DFT results

crystal  space group  system  functional  result
Sr2In2GaPb  P3m1, #156  V_Pb[0] defect, 24-atom host supercell  PBE  average outward displacement of the defect's nearest neighbors -0.655 Å; largest displacement of a host atom 0.657 Å
Ba2ZrSnO6  Fm-3m  neutral Sn vacancy, 40-atom cell  r2SCAN  average outward displacement of the defect's nearest neighbors 0.102 Å; largest displacement of a host atom 0.102 Å
rocksalt NbC  Fm-3m, #225  V_Nb[0] defect, 54-atom host supercell  r2SCAN  average outward displacement of the defect's nearest neighbors 0.039 Å; largest displacement of a host atom 0.066 Å
Ge7C  P3m1  neutral C vacancy, 32-atom cell  PBEsol  average outward displacement of the defect's nearest neighbors -0.174 Å; largest displacement of a host atom 1.351 Å
BiSbSeTe2  Cm  neutral Sb-on-Se antisite (6-fold site), 30-atom cell  PBE+D3(BJ)  average outward displacement of the defect's nearest neighbors 0.023 Å; largest displacement of a host atom 0.083 Å
Hf2TiVO8  P2/m  neutral O vacancy (next to 2 Hf and 1 Ti), 24-atom cell  PBEsol  average outward displacement of the defect's nearest neighbors 0.088 Å; largest displacement of a host atom 0.175 Å
Hg6SSe2Te3  P3m1, #156  V_Hg[0] defect (site 6 of 6), 36-atom host supercell  r2SCAN  average outward displacement of the defect's nearest neighbors -0.161 Å; largest displacement of a host atom 0.290 Å
InAlN2  I-42d  neutral Al vacancy, 32-atom cell  PBEsol  average outward displacement of the defect's nearest neighbors 0.254 Å; largest displacement of a host atom 0.255 Å
NbSi3C4  P3m1, #156  V_C[0] defect (site 1 of 4), 32-atom host supercell  PBE  average outward displacement of the defect's nearest neighbors 0.084 Å; largest displacement of a host atom 0.097 Å
InGa4Al2Sb7  Cm  neutral Sb vacancy (site 7 of 7), 42-atom cell  PBEsol  average outward displacement of the defect's nearest neighbors -0.495 Å; largest displacement of a host atom 0.888 Å
GaAl3N4  P-43m  neutral Ga-on-Al antisite, 32-atom cell  PBEsol  average outward displacement of the defect's nearest neighbors 0.047 Å; largest displacement of a host atom 0.048 Å
In4As3P  P-43m  neutral P vacancy, 32-atom cell  PBEsol  average outward displacement of the defect's nearest neighbors -0.250 Å; largest displacement of a host atom 0.250 Å
LaYAl2O6  R32, #155  Y_La[0] defect, 40-atom host supercell  PBEsol  average outward displacement of the defect's nearest neighbors -0.104 Å; largest displacement of a host atom 0.104 Å
C  R-3m, #166  V_C[0] defect (site 2 of 2), 36-atom host supercell  rev-vdW-DF2  average outward displacement of the defect's nearest neighbors 0.046 Å
Zr2TiPtSi4  Pm, #6  V_Zr[0] defect (14-fold site), 32-atom host supercell  r2SCAN  average outward displacement of the defect's nearest neighbors -0.033 Å; largest displacement of a host atom 0.442 Å
ordered Sc0.5In0.25Al0.25N  Cm, #8  Sc_Al[0] defect, 32-atom host supercell  PBE  average outward displacement of the defect's nearest neighbors 0.080 Å; largest displacement of a host atom 0.097 Å